Simulation summary

- initially clean asymmetric-dimer Si(100)-p(2×2) with F added to a coverage of 16.9 × 10¹⁴ atoms/cm², recoil ejection of F from the surface, kick along the outward normal to the F atom, which has 1 F-Si bond to the surface and is outermost, 1.18 nm² cell at 0 K: r²SCAN molecular dynamics (remark: not checked against measurements) estimated kinetic energy of outward center-of-mass motion of escaped F3Si for a recoil of 4.633 eV 0.20 eV, estimated kinetic energy of outward center-of-mass motion of escaped F3Si for a recoil of 5.093 eV 0.58 eV, estimated kinetic energy of outward center-of-mass motion of escaped F3Si for a recoil of 8.489 eV 1.51 eV, estimated kinetic energy of outward center-of-mass motion of escaped F3Si for a recoil of 9.663 eV 1.85 eV